First-principles data

Within r2SCAN meta-GGA, an In atom (bonded to 6 O; 3.18 Å from the defect) at interstitial H (charge -1; as a hydroxyl; nearest metals Ga at 2.6 Å, Zn at 2.6 Å, Zn at 2.8 Å, In at 2.9 Å and In at 3.1 Å) in amorphous-phase InGaZnO<sub>4</sub> (remark: such values missed their lab check, which had only other elements; a learned potential made the glass; metals trap two of the electrons, and in HSE06 such forms are almost never as stable as charge +1) is found to have a ¹¹⁵In quadrupolar coupling constant C_Q of 122 MHz and a quadrupolar asymmetry of 0.70.